DFT results

| compound | space group | measured | functional | K0 [GPa] |
|---|---|---|---|---|
| orthorhombic O6PbSrTi2 | Amm2 | - | r2SCAN | 105 |
| ZnIn2SiN4 | I-42m | - | r2SCAN | 169 |
| rhombohedral Al2CN2Ti5 | R-3m | - | r2SCAN | 170 |
| monoclinic cesium ozonide | P2_1/c | - | r²SCAN+U | 16 |
| monoclinic Cu2S3Si | P2_1/c | - | r2SCAN | 56 |
| Na8BeAl4Si7O24Cl2 | P-4 | - | r2SCAN | 61 |
| rhombohedral AlNa2Zn16 | R3m | - | r2SCAN | 72 |
| hexagonal Co6TaW | P-6m2 | - | r2SCAN | 230 |
| cubic AuPd6Te | Fm-3m | - | r2SCAN | 162 |
| orthorhombic chromium(II) orthosilicate | Fddd | bulk modulus = 95 GPa | r²SCAN+rVV10 | 128 |
| tetragonal AlCuSe4Zn2 | I-4 | - | r2SCAN | 69 |
| beta-Cu3Ti | - | - | r2SCAN | 159 |
| orthorhombic HgMg2S3 | Cmc2_1 | - | r²SCAN+rVV10 | 61 |
| monoclinic CuFMnO3 | C2/m | - | r²SCAN+U+rVV10 | 183 |
| hexagonal AsTl | P6_3mc | - | r2SCAN | 45 |
| hexagonal Bi3Sr5 | P6_3/mcm | - | r²SCAN+rVV10 | 31 |
| SrNiAl4 | Cmcm | - | r2SCAN | 72 |
| orthorhombic CsSb2Tl4 | Cmmm | - | r²SCAN+rVV10 | 27 |
| tetragonal Al3CuNd | I4mm | - | r2SCAN | 91 |
| monoclinic Ga2O7Sr4 | P2_1/c | - | r2SCAN | 75 |
| cubic Co3Ir | Pm-3m | - | r2SCAN | 226 |
| monoclinic As2CuO6 | C2/m | - | r2SCAN | 156 |
| orthorhombic GaSSc3 | Pnma | - | r2SCAN | 83 |
| trigonal Br4Cl3Nb3S | P3m1 | - | r²SCAN+rVV10 | 34 |